Within DFT-PBEsol, a (100)-oriented Y₂VAsO₈ surface (I4̄m2) (10.6-Å-thick slab) is found to have an ionization energy of 7.39 eV.

Cs₂HgSnTe₄ (I4̄2m) was studied in hybrid DFT (HSE06), where its calculated band gap equals 1.52 eV.

Ga5NP3As (R3m) was studied in DFT (LDA), where its calculated band gap equals 0.00 eV.

P_N in Sr₄N₂BrI (R3̄m) (1/8 substitution) was studied in DFT (r2SCAN), where its lattice constant a equals 4.042 Å, its lattice constant c equals 45.29 Å, its mean distance from the doped site to its 6 nearest neighbours equals 2.864 Å and its change in volume per atom equals 3.583 %.

Na₂ScSbSe₃S (Pm) was studied in DFT-PBEsol, where its bulk modulus equals 44 GPa.

A neutral H interstitial in MgTa3B8 (P6/mmm) (48-atom cell) was studied in rVV10, where its density of states within about 0.4 eV of the Fermi level equals 0.218 states/eV per atom.

Within r²SCAN+SOC, neutral Wᵢ in ZrWN₂ (P6̄m2) (32 atoms per supercell, pure elements as reference) (remark: doubtful: it includes the strain energy of another functional's geometry) is found to have a formation energy of 3.77 eV.

Within r²SCAN+rVV10, Pb substituting for In in InGaZnO4 (R3m) (1 in 4) is found to have a substitution energy of 2.80 eV.

A 2D sheet of WSTe was studied in r²SCAN+D3(BJ), where its electron affinity equals 3.76 eV.

A 2D sheet of SbSeCl (P6₃mc) (2 monolayers) was studied in HSE06+D3, where its calculated smallest direct gap equals 1.429 eV.

A neutral Zn vacancy in La5Zn2Te (I4/mcm) (32-atom cell, from the pure elements) was studied in DFT (r2SCAN), where its formation energy equals 1.30 eV.

La2H2Cl3I (P3m1) was studied in HSE06+D3, where its calculated widest gap near the Fermi level equals 4.598 eV and its calculated gap between filled and empty levels equals 4.598 eV.

Y₂LuAu₅ (Amm2) was studied in optB88-vdW (remark: doubtful), where its volume equals 21.9 Å³ per atom.

Within DFT (r2SCAN), the (111) surface of USn3 (Pm-3m) (5.2 Å film) (remark: not the ground state; doubtful) is found to have a density of states within about 0.2 eV of the Fermi level of 0.564 states/eV per atom and a largest spin moment on one atom of 2.662 μB.

Within DFT-PBEsol, LaY₃Si₄ (Amm2) is found to have a longitudinal speed of sound in a polycrystal of 5.844 km/s, a transverse speed of sound in a polycrystal of 3.527 km/s and an elastic Debye temperature of 414.4 K.

Within AM05, a neutral Al vacancy in Cd4Al6O12S (I-43m) (46-atom cell, from the pure elements) (remark: doubtful: it includes the strain energy of another functional's geometry) is found to have a formation energy of 13.46 eV.

a (112̄0)-oriented HfZrAsP surface (R3m) (7.3-Å-thick slab) was studied in r²SCAN+rVV10, where its density of states within about 0.2 eV of the Fermi level equals 0.398 states/eV per atom.

Neutral Va_Ba in LiBaSb (P6₃/mmc) (24 atoms per supercell) was studied in hybrid DFT (HSE06) (remark: doubtful: the moment doesn't fit the electron count, so bands are partly filled on this k-mesh), where its calculated widest gap near the Fermi level equals 1.120 eV, its calculated gap between filled and empty levels equals 0.000 eV, its net spin moment of the cell equals 1 μB and its largest spin moment on one atom equals 0.117 μB.

Fe_V in zircon-type scandium vanadate (I4₁/amd) (doped with 25% iron) was studied in r²SCAN+rVV10, where its net spin moment of the cell equals 3 μB and its largest spin moment on one atom equals 2.142 μB.

a (100)-oriented Ag₄Zn₃ surface (I4/mmm) (6.1-Å-thick slab) was studied in hybrid DFT (HSE06), where its calculated band gap equals 0.00 eV.

Within hybrid DFT (HSE06), neutral Va_Cd (site 5 of 5) in Mg₂Cd₅STe₆ (Cm) (28 atoms per supercell, pure elements as reference) (remark: doubtful: it includes the strain energy of another functional's geometry) is found to have a formation energy of 3.73 eV.

Within PET-OMAD-S (machine-learned potential), NbV3O10 (P1) is found to have a bulk modulus of 84 GPa.

Ga_Sn (site 4 of 6) in Sn₆Ge₅Si (P3m1) (1/24 substitution) was studied in PET-MAD-S 1.6 (machine-learned potential), where its substitution energy equals -0.22 eV.

a (010)-oriented SrMgZn₂F₈ surface (Cmmm) (10.6-Å-thick slab) was studied in vdW-DF, where its ionization energy equals 7.61 eV.

PtPdNi₂SiGe₃ (Pm) was studied in DFT-PBEsol, where its density of states within about 0.4 eV of the Fermi level equals 0.312 states/eV per atom and its energy of mixing from PtPdNi2Ge4 and PtPdNi2Si4 in the Pm structure equals 5.929 meV/atom.

CsK3NiO4 (Cm) was studied in DFT (LDA), where its calculated band gap equals 0.00 eV.

a (110)-oriented WRh₈ surface (I4/mmm) (11.4-Å-thick slab) was studied in DFT (LDA), where its calculated band gap equals 0.00 eV.

A neutral Ca interstitial in Ba3Ca (Fm-3m) (32-atom cell) was studied in DFT-PBEsol, where its density of states within about 0.4 eV of the Fermi level equals 1.528 states/eV per atom.

The (10-10) surface of La3IrPd2Sn3 (P-62m) (6.5 Å film) was studied in DFT-PBEsol, where its work function equals 2.69 eV.

Within hybrid DFT (HSE06), a 2D sheet of CoFCl is found to have an ionization energy of 7.72 eV.

A sheet of InAlS2Se (Cmc21) (1 layer) was studied in HSE06+D3, where its ionization energy equals 7.36 eV.

Neutral Va_Ru (next to 2 Nb, 2 Ta and 4 Ti) in Ti₃Ta₂NbRu₆ (I4/mmm) (24 atoms per supercell) was studied in hybrid DFT (HSE06), where its density of states within about 0.4 eV of the Fermi level equals 0.408 states/eV per atom.